* B2 Co2 Y1 in P-1, no. 2: r2SCAN mean Bader basin volume (Y) 14.1 Å³, mean Bader basin volume (Co) 12.6 Å³, mean Bader basin volume (B) 10.1 Å³
* Cu1 Mg2 O8 P2 in P-1, no. 2: r2SCAN+U computed band gap 2.48 eV
* K2 Pu1 S4 Sn1 in P2/m, no. 10: r2SCAN+rVV10 electron effective mass 9.00 electron masses
* CrPSe3 in Pnma: r2SCAN+rVV10 electrons per atom (filled shells, Cr 3d) 4.8, band centre from the valence band top (filled shells, Cr 3d) -2.37 eV, electrons per atom (filled shells, P 3p) 2.9, electrons per atom (filled shells, Se 4p) 4.4, band centre from the valence band top (filled shells, Se 4p) -3.37 eV
* B1 Na1 O6 Si2 in C2/c, no. 15: r2SCAN shifted to the HSE06 gap onset of direct absorption at 1 per μm 7.96 eV, computed onset above band gap 0.86 eV, onset of direct absorption at 10 per μm 9.11 eV, direct absorption at 589 nm 0.00 per μm, efficiency of an ideal solar cell 0.5 μm thick by direct absorption 0.0 %
* F9 Pb2 Rb3 Sr1 in P-3m1, no. 164: r2SCAN electrons per atom (filled shells, F 2p) 5.7, band centre from the valence band top (filled shells, F 2p) -3.25 eV
* Li2 Nb2 O7 Yb1 in Imm2, no. 44: HSE06 computed least direct gap 0.50 eV
* Ba3 Ca1 O9 Pt2 in P-3m1, no. 164: r2SCAN mean Bader charge (Ba) 1.60 e, mean Bader charge (Ca) 1.56 e, mean Bader charge (Pt) 1.81 e, mean Bader charge (O) -1.11 e
* beta-Ge3N4 in P63/m: HSE06 computed least direct gap 3.70 eV, computed band gap with spin-orbit coupling 3.70 eV
* Co1 O6 Pt3 in Cmmm, no. 65: r2SCAN+U shear modulus 81.4 GPa, Young's modulus 217 GPa, Poisson ratio 0.34, density 11 g/cm³, hydrostatic bulk modulus 221 GPa, universal anisotropy index 1.1
* Al4 O8 Si1 in C2/m, no. 12: r2SCAN gap slope with pressure 43.8 meV/GPa, computed gap slope with log volume -8.56 eV, computed least direct gap slope with log volume -8.74 eV, hydrostatic bulk modulus 195 GPa; vs experimental value: Al4 O8 Si1 (mullite, Pbam): bulk modulus 167.5 GPa (single crystal, 298 K, derived from single-crystal elastic constants, resonant ultrasound spectroscopy)
* Br8 Ce1 Na2 Sn1 in P2/m, no. 10: r2SCAN+rVV10 mean Bader basin volume (Na) 9.5 Å³, mean Bader basin volume (Ce) 20.3 Å³, mean Bader basin volume (Sn) 20.2 Å³, mean Bader basin volume (Br) 40.6 Å³
* Cu1 In2 Zr6 in P-62m, no. 189: r2SCAN permittivity at 633 nm (ε1) -2.7, permittivity at 633 nm (ε2) 18
* Co4 Hf1 Ru1 in F-43m, no. 216: r2SCAN + SOC orbital moments (spins along a, Hf) -0.024 μB, orbital moments (spins along a, Co) 0.093 μB, orbital moments (spins along a, Ru) 0.063 μB
* LaRhSi2 in R-3m: r2SCAN reflectance (450 nm) 42 %, reflectance (550 nm) 39 %, reflectance (633 nm) 41 %, reflectance (650 nm) 42 %
* Cr3 Fe1 Zr2 in Amm2, no. 38: r2SCAN electrons per atom (filled shells, Zr 4d) 3.1, band centre from the Fermi level (filled shells, Zr 4d) -1.79 eV, electrons per atom (filled shells, Cr 3d) 5.0, band centre from the Fermi level (filled shells, Cr 3d) -1.94 eV, electrons per atom (filled shells, Fe 3d) 6.7, band centre from the Fermi level (filled shells, Fe 3d) -2.53 eV